Calculated properties

## KP in P212121, (100) surface, 12.0 Å film
PBEsol results
remark: doubtful: the gap is so narrow that the bands may be crossed or inverted
computed band-gap energy: 0.04 eV

## SrCa4Au2 in P21/m, (100) facet, 7.6 Å film
PBEsol results
computed band-gap energy: 0.00 eV

## ordered AgAlS0.5Se1.5 in C2, (100) facet, 5.4 Å film
evGW0@r2SCAN results
computed band-gap energy: 4.28 eV

## BaCdAsF in P4/nmm, (100) facet, 8.8 Å film
HSE06 results
computed band-gap energy: 1.62 eV